Calculated properties

the (010) surface of centrosymmetric orthorhombic ZrO<sub>2</sub> (Pbcn) (Δμ(H2O) of -1.5 eV w.r.t. an isolated water molecule at 0 K, minimum-energy termination located) was studied in r2SCAN+rVV10 (remark: not checked against measurements; the Pbcn crystal isn't quite a minimum), where its water coverage equals 3.8 H2O per nm².
Within r2SCAN+rVV10, the (-201) surface of θ (C2/m) Al2O3 (Δμ(H2O) of -1.5 eV w.r.t. an isolated water molecule at 0 K, minimum-energy termination located) (remark: not checked against measurements) is found to have a water coverage of 4.9 H2O per nm².